Computed values

- 4H-SiC [P63mc], N–B defect pair (N_C–B_C), 4H polytype, charge +1, spin 1/2, on the hexagonal site of C and the quasi-cubic site of C, about C1 symmetry, nucleus: B with 4 Si at 1.92 to 2.00 Å, part of the defect and with the most spin: r2SCAN on HSE06 geometries (remark: in a test radical the isotropic part was over 25% off the all-electron value) a_iso(¹¹B) 29.3 MHz, axial part b of the boron-11 hyperfine tensor (where A∥ = a + 2b) 21.2 MHz
- h-BN [P63/mmc], vacancy of N next to interstitial H, at the measured lattice, charge -1, spin 1/2, about Cs symmetry, nucleus: B with 1 H at 1.17 Å and 2 N at 1.43 Å, 2.64 Å from the atom with the most spin: DD-PBE0 on HSE06 geometries a_iso(¹¹B) 25.5 MHz, axial part b of the boron-11 hyperfine tensor (where A∥ = a + 2b) 2.59 MHz, ¹¹B nuclear quadrupole coupling eQV_zz/h 4.81 MHz, N↑ − N↓ in the atom's Voronoi cell 0.026 electrons